Calculated properties

| crystal | system | functional | remark | quadrupole coupling C_Q of ¹⁷O [MHz] |
|---|---|---|---|---|
| amorphous InGaZnO4 of low density (4.75 g/cm³) | O atom (bonded to 1 Ga and 2 Zn; 3.17 Å from the defect) at an O vacancy holding one H (charge -1; as H on metal; the missing O was bonded to 2 In and 1 Zn; nearest metals In at 2.1 Å, In at 2.1 Å, Zn at 2.2 Å, Zn at 2.7 Å and Zn at 3.6 Å) | HSE06 on r2SCAN geometries | such values missed their lab check; a learned potential made the glass; metals trap two of the electrons, and in HSE06 such forms are almost never as stable as charge +1 | 4.53 |